{"formula": "MgZn₅S₃Se₃", "sg": "Cm, No. 8", "case": "neutral S vacancy defect (Vac_{S}) (next to 4 Zn), cell size N_atoms = 36", "xc": "HSE06 hybrid DFT", "theoretical largest Eg near the Fermi energy [eV]": 2.516, "theoretical HOMO-LUMO gap [eV]": 2.516}
{"formula": "La₅NS₄", "sg": "I4/mmm, No. 139", "xc": "r2SCAN meta-GGA", "cell volume per atom [Å³/atom]": 24.3}
{"formula": "Si₁₁C", "sg": "Pmm2, No. 25", "case": "neutral Si vacancy defect (Vac_{Si}) (site 7 of 7), cell size N_atoms = 48", "xc": "GGA-PBEsol", "remark": "doubtful", "net spin magnetization integrated over the cell [μB]": 0.311, "maximum local spin moment [μB]": 0.050}
{"formula": "MnPd₁₄Cu", "sg": "P4/mmm, No. 123", "case": "neutral Pd vacancy defect (Vac_{Pd}) (site 3 of 5), 32-atom host supercell, chemical potentials taken from the elemental phases", "xc": "PET-OMat-S (machine-learned potential)", "E_f [eV]": 1.24}
{"formula": "In₄Sn₃O₁₂", "sg": "P1, No. 1", "case": "Hg dopant on an In site (Hg_{In}) (site 3 of 4), site fraction 1/8", "experiment": "In4Sn3O12 (phase not stated): optical gap 3.5 eV (film, 1e+21 carriers per cm³, 298 K, rough value, sputtered at room temperature, degenerate n-type, optical transmission)", "xc": "HISS", "remark": "doubtful: the cell isn't fully relaxed", "theoretical largest Eg near the Fermi energy [eV]": 2.130, "theoretical HOMO-LUMO gap [eV]": 2.130, "net spin magnetization integrated over the cell [μB]": 1, "maximum local spin moment [μB]": 0.309}
{"formula": "CoCu₂Al₂", "sg": "I4mm, No. 107", "case": "(110) surface plane, film thickness 6.3 Å", "xc": "GGA-PBEsol", "net spin moment [Bohr magnetons per atom]": 0.08}
{"formula": "Sc₂In₂GaN₅", "sg": "Immm, No. 71", "case": "(010) surface plane, film thickness 6.8 Å", "xc": "SevenNet-l3i5 (machine-learned potential)", "surface energy [J m-2]": 0.74}
{"formula": "MgIn₂HfO₆", "sg": "R3, No. 146", "case": "neutral H interstitial (Hᵢ), 40-atom host supercell, chemical potentials taken from the elemental phases", "xc": "GGA-PBEsol", "E_f [eV]": 1.23}
{"formula": "YPdAu₄", "sg": "R3m, No. 160", "case": "Zn dopant on an Au site (Zn_{Au}) (6-fold site), site fraction 1/16", "xc": "HSE06 hybrid DFT", "average DOS within approximately ±0.4 eV of the Fermi level [states/eV per atom]": 0.363}
{"formula": "AgAuS", "sg": "P2₁/m, No. 11", "case": "P dopant on a S site (P_{S}), site fraction 1/12", "xc": "rVV10", "substitution energy [eV]": 0.97}
{"formula": "HfTiN₂", "sg": "P6₃/mmc, No. 194", "xc": "r2SCAN+SOC", "remark": "doubtful: it includes the strain energy of another functional's geometry", "formation energy from the elements [eV/atom]": -1.88}
{"formula": "RuIr₅", "sg": "Cmmm, No. 65", "case": "(100) surface plane, film thickness 7.6 Å", "xc": "r2SCAN meta-GGA", "surface energy [J m-2]": 3.28}
{"formula": "delafossite PdCoO2", "sg": "R-3m", "case": "Y substituting for Pd, 1 in 7", "xc": "HSE06 hybrid DFT", "substitution energy [eV]": -3.74}
{"formula": "SnC₂N₂S₂", "sg": "P1̄, No. 2", "case": "As dopant on a S site (As_{S}) (site 1 of 2), site fraction 1/8", "xc": "rVV10", "net spin magnetization integrated over the cell [μB]": 1, "maximum local spin moment [μB]": 0.176}
{"formula": "V4Ru4Ni5", "sg": "I4/m", "xc": "r2SCAN meta-GGA", "average DOS within approximately ±0.4 eV of the Fermi level [states/eV per atom]": 0.894}
{"formula": "GeAsSe", "case": "ultrathin sheet", "xc": "HSE06 hybrid DFT", "E_vac − E_CBM [eV]": 3.85}
{"formula": "Sc₅SiSe₃S", "sg": "Cm, No. 8", "xc": "PET-MAD-S 1.6 (machine-learned potential)", "cell volume per atom [Å³/atom]": 20.0}
{"formula": "MgRh₃In₂", "sg": "P4/mmm, No. 123", "case": "(110) surface plane, film thickness 9.0 Å", "xc": "HSE06 hybrid DFT", "remark": "doubtful: it includes the strain energy of another functional's geometry", "surface energy [J m-2]": 1.57}
{"formula": "YSc₂N₃", "sg": "Pmmn, No. 59", "case": "Al dopant on a Sc site (Al_{Sc}) (site 1 of 2), site fraction 1/8", "xc": "r2SCAN meta-GGA", "a [Å]": 3.237, "cell parameter along the b axis [Å]": 4.651, "lattice constant c [Å]": 9.772, "average distance from the impurity site to the 6 nearest atoms [Å]": 2.215, "change in average atomic volume [%]": -1.828}
{"formula": "Ti₂W", "sg": "I4/mmm, No. 139", "case": "(110) surface plane, film thickness 9.0 Å", "xc": "SevenNet-l3i5 (machine-learned potential)", "surface energy [J m-2]": 1.83}
{"formula": "Sr2CuWO6", "sg": "I4/m", "case": "(100) surface, 5.4 Å film", "xc": "GGA-PBEsol", "net spin moment [Bohr magnetons per atom]": 0.10}
{"formula": "Ag2SnSe2Te", "sg": "Cmc21", "xc": "r2SCAN meta-GGA", "formation energy from the elements [eV/atom]": -0.24}
{"formula": "LiHSe", "sg": "Ama2", "xc": "HSE06 hybrid DFT", "theoretical energy band gap [eV]": 3.78}
{"formula": "Al₆N₄PSb", "sg": "Cm, No. 8", "case": "neutral N vacancy defect (Vac_{N}) (site 3 of 4), 24-atom host supercell, chemical potentials taken from the elemental phases", "xc": "SevenNet-0 (machine-learned potential)", "E_f [eV]": 2.20}